Calculated properties

When the neutral O interstitial in HfZrS3Se (P3m1, trigonal) (24-site supercell, all Δμ = 0 relative to the elemental phases) is calculated with r2SCAN+rVV10 (remark: doubtful: it includes the strain energy of another functional's geometry), the defect formation enthalpy ΔH_f is -1.26 eV.
When a neutral Ti-on-Fe antisite in LiFeTiO4 (C2) (28-atom cell, from the pure elements) is calculated with PBE, the defect formation enthalpy ΔH_f is -4.97 eV.
We ran PET-OMat-S (machine-learned potential) on a neutral missing O atom in stishovite (SiO2) (in-plane strain: -3.6% biaxial, plane: (001), cell size: 24 atoms, μ_Si at the Si-rich limit) and found that its defect formation enthalpy ΔH_f is 2.29 eV.
When a neutral missing Cd atom in cubic CdF2 (supercell size: 24 atoms, chemical potential limit: F-rich) is calculated with SevenNet-0 (machine-learned potential), the defect formation enthalpy ΔH_f is 0.56 eV.
When the neutral Li interstitial in CoNiO3 (cobalt nickel oxide) (R-3, rhombohedral) (40-site supercell, all Δμ = 0 relative to the elemental phases) is calculated with PBEsol, the defect formation enthalpy ΔH_f is -1.73 eV.
When a neutral missing Sc atom in YSc2Al2N5 (yttrium scandium aluminum nitride) (C2/m, monoclinic) (30-site supercell, all Δμ = 0 relative to the elemental phases) is calculated with PBE, the defect formation enthalpy ΔH_f is 8.38 eV.
When a neutral missing Si atom in SrSi2 (strontium silicide) (P4132, cubic) (supercell size: 24 atoms, chemical potential limit: Sr-rich) is calculated with PBEsol, the defect formation enthalpy ΔH_f is 0.53 eV.
We ran SevenNet-0 (machine-learned potential) on a neutral C vacancy in zinc-blende GeC (F-43m) (32-atom cell, C-rich) and found that its defect formation enthalpy ΔH_f is 0.49 eV.
We ran PBEsol on a neutral Mo vacancy in HfMoN2 (P-6m2) (36-atom cell, from the pure elements) (remark: doubtful: it includes the strain energy of another functional's geometry) and found that its defect formation enthalpy ΔH_f is -0.16 eV.
When a neutral La vacancy in LaPd5 (P6/mmm) (36-atom cell, Pd-rich) is calculated with PBEsol (remark: doubtful), the defect formation enthalpy ΔH_f is 2.81 eV.
We ran RPBE on neutral interstitial Ge in GeSn7 (P-43m, cubic) (supercell size: 32 atoms, chemical potential limit: Sn-rich) (remark: doubtful: it includes the strain energy of another functional's geometry) and found that its defect formation enthalpy ΔH_f is 1.69 eV.
We ran PBE on a neutral missing K atom (next to 2 Cl and 4 I) in K4I3Cl (Pm-3m, cubic) (32-site supercell, all Δμ = 0 relative to the elemental phases) (remark: doubtful) and found that its defect formation enthalpy ΔH_f is 4.23 eV.
When a neutral missing S atom (site 1 of 8) in CdHgZn6S8 (cadmium mercury zinc sulfide) (P3m1, trigonal) (48-site supercell, all Δμ = 0 relative to the elemental phases) is calculated with PET-MAD-S 1.6 (machine-learned potential), the defect formation enthalpy ΔH_f is 2.29 eV.
We ran PET-MAD-S 1.6 (machine-learned potential) on a neutral vanadium-on-W antisite in VWGe2Si2 (Amm2, orthorhombic) (36-site supercell, all Δμ = 0 relative to the elemental phases) and found that its defect formation enthalpy ΔH_f is -0.28 eV.
When a neutral missing C atom in Nb2CN (P-3m1, trigonal) (referenced to the elemental phases, 36 atoms per supercell, biaxial ε_∥ = +2% in (0001)) is calculated with PET-OMat-S (machine-learned potential), the defect formation enthalpy ΔH_f is 1.03 eV.
When a neutral C-on-N antisite in Hf2CN (R-3m, rhombohedral) (28-site supercell, all Δμ = 0 relative to the elemental phases) is calculated with r²SCAN, the defect formation enthalpy ΔH_f is 1.63 eV.